| Compound | Symmetry | System | Method | DOS near EF (about ±0.4 eV) [states/eV per atom] |
|---|---|---|---|---|
| tetragonal Ca2Ag3AlSn4 | P-4m2 | neutral Ca vacancy (V(Ca)), 30-atom host supercell | DFT-PBEsol | 0.285 |